DFT results

crystal	symmetry	method	K5AuAs2–K5AuP2 mixing energy (P63/mmc endmembers as reference) [meV/atom]
ordered K5AuAs1.5P0.5	P3m1, trigonal	PBEsol	0.014